According to PBE, Cd4SeS2Te (Pm) has a ΔE_mix vs. Amm2 Cd4S3Te and Amm2 Cd4Se3Te of 4.674 meV/atom.